## O–Si(IV)–O hop of sulfur around site 141 (∠Si–O–Si = 165° and 127°) in model C of amorphous SiO2
PET-MAD (a learned potential) results
formation energy relative to the atom in crystalline Si: 2.54 eV
energy change in the hop: -0.163 eV

## +0.8%-strained titanium (0001) surface with adsorbed O atoms
the mean of r2SCAN and BEEF-vdW results
O adsorption energy at 1/4 ML: -6.10 eV
O adsorption energy from 1/4 to 1/2 ML: -5.80 eV
O adsorption energy from 1/2 to 1 ML: -5.01 eV
change in work function at 1/4 ML: -0.19 eV
upright O vibration at 1/4 ML: 459 cm⁻¹
energy of swapping the top two layers under oxygen: 0.00 eV/atom

## O adsorbed on monolayer Pt on Ir(111) after exposure to 1000 L of O2 at 400 K
kinetic Monte Carlo on r2SCAN (VASP) results
oxygen coverage: 0.00 ML

## oxygen on a monolayer of Zn on Cu(111) at +2% strain
BEEF-vdW (VASP) results
O adsorption energy at 1/4 ML: -1.84 eV
O adsorption energy from 1/4 to 1/2 ML: -0.907 eV
O adsorption energy from 1/2 to 1 ML: 1.33 eV
change in work function at 1/4 ML: 1.7 eV
upright O vibration at 1/4 ML: 423 cm⁻¹